Simulation summary

- WTa7Li7O24 in R3, #146: DFT (r2SCAN) formation energy per atom -2.88 eV/atom
- BiSnLa4ON in Pmn21, #31: DFT (r2SCAN) density ρ 6.43 g/cc, energy relative to the most stable decomposition products 76 meV atom⁻¹, cohesion energy 5.32 eV/atom
- FeLaGe2O7 in C2, #5: DFT (r2SCAN) net magnetic moment μ 0.00 Bohr magnetons per atom
- K8Sr8Sn8HCl38F in P1: r²SCAN+rVV10 net magnetic moment μ 0.00 Bohr magnetons per atom
- Nb3AgS6 in P63/mcm, #193: DFT (r2SCAN) density ρ 4.84 g/cc, energy relative to the most stable decomposition products -3 meV atom⁻¹, cohesion energy 5.11 eV/atom, Fermi-level density of states 0.59 per eV per atom
- Sr4Sb2O in I-42d, #122: HSE06 with spin-orbit coupling computed band gap 1.10 eV
- Zn9Mg34Nd3Ca9Li3 in R3m, #160: DFT (r2SCAN) density ρ 2.70 g/cc, energy relative to the most stable decomposition products 29 meV atom⁻¹, Fermi-level density of states 0.51 per eV per atom
- ZnOs3Ca2 in P63/mmc, #194: DFT-LDA atomic volume 17.1 Å^3/atom
- GaCrB2O6 in R-3, #148: hybrid DFT (HSE06) computed Eg^dir 5.11 eV, computed Eg^SOC 5.08 eV
- RbGeI2Cl in Cm, #8: G₀W₀@r²SCAN (with r²SCAN's spin-orbit coupling added) computed smallest direct gap from G0W0 with spin-orbit coupling 1.26 eV, computed Eg,dir − Eg (G0W0+SOC) 0.00 eV
- ZrTiGeSi3 in C2: DFT (PBEsol) formation energy per atom -0.60 eV/atom
- Zn10Ti19O48 in C2: hybrid DFT (HSE06) computed band gap 2.98 eV
- W2Ni7Pd in C2/m: DFT (r2SCAN) net magnetic moment μ 0.00 Bohr magnetons per atom
- ZrLi2Cs2S4 in P42/mcm, #132: DFT (r2SCAN) net magnetic moment μ 0.00 Bohr magnetons per atom
- Al10Sr3Si2 in C2/m, #12, (101) surface plane: DFT (r2SCAN) work function Φ 3.77 eV
- Al6Sr4O13 in I-43m, #217: DFT (r2SCAN) net magnetic moment μ 0.00 Bohr magnetons per atom